Simulation summary

Within rev-vdW-DF2, the step HCOOH* → HCOO* + H* on DMPD-precovered Ru(0001) (1.3 DMPD/nm²) (1.59 nm² cell, dmpd: 2,4-dimethylpentadienyl) is found to have a O-H distance in the transition state (breaking bond) of 1.34 Å, a magnitude of the transition state's imaginary frequency (rigid slab) of 1048 cm-1, a net Bader charge on the adsorbate in the transition state of -0.42 e and a zero-point correction to the forward barrier of -0.18 eV.
Within rev-vdW-DF2, the reaction Hacac* → acac* + H* on Rh(100) (Hacac: acetylacetone (enol), acac: acetylacetonate) is found to have a O-H distance in the transition state (breaking bond) of 1.36 Å, a magnitude of the transition state's imaginary frequency (rigid slab) of 1213 cm-1, a net Bader charge on the adsorbate in the transition state of -0.52 e and a zero-point correction to the forward barrier of -0.19 eV.
H atom transfer from adsorbed COH to the Al-terminated Ni2Al3(10-11) surface, leaving CO* was studied in rev-vdW-DF2, where its O-H distance in the transition state (breaking bond) equals 1.42 Å, its magnitude of the transition state's imaginary frequency (rigid slab) equals 1326 cm-1, its net Bader charge on the adsorbate in the transition state equals -2.85 e and its zero-point correction to the forward barrier equals -0.16 eV.
Within rev-vdW-DF2, the reaction CH3OH* → CH3O* + H* on Ir(111) precovered with 3.9 CO per nm² (1.03 nm² cell) is found to have a O-H distance in the transition state (breaking bond) of 1.47 Å, a magnitude of the transition state's imaginary frequency (rigid slab) of 889 cm-1, a net Bader charge on the adsorbate in the transition state of -0.18 e and a zero-point correction to the forward barrier of -0.20 eV.
Within rev-vdW-DF2, the reaction Hdmap* → dmap* + H* on Al/Cu-terminated η2-CuAl(001) (axes b < c < a) (Hdmap: 1-dimethylamino-2-propanol, dmap: 1-dimethylamino-2-propoxide) is found to have a O-H distance in the transition state (breaking bond) of 1.26 Å, a magnitude of the transition state's imaginary frequency (rigid slab) of 1339 cm-1, a net Bader charge on the adsorbate in the transition state of -0.86 e and a zero-point correction to the forward barrier of -0.17 eV.